[r2SCAN] Yb2TeO6 (space group P321, trigonal): formation energy = -2.5 eV atom⁻¹
[r2SCAN+rVV10] Tl2In2Se3 (space group C2/m): formation energy = -0.6 eV atom⁻¹
[r2SCAN] platinum boride (Pt3B) (space group Imm2, orthorhombic): formation energy = -0.2 eV atom⁻¹
[r2SCAN] Ag-Ga-Al compound Ag5GaAl2 (space group Immm, orthorhombic): formation energy = 0.0 eV atom⁻¹